Simulation summary

Crystal	System	Theory	Remark	Segregation energy from the film's middle (negative if favorable) [eV per Mg]
isolated TiO2(101) slab of 6 cation layers cleaved from bulk anatase (I41/amd)	2×1 cell, bare, doped with 1 Mg for Ti and 1 O vacancy per 39 Å² cell, dopants in the outermost cation layer	r2SCAN+rVV10	this method missed its lab check	-0.872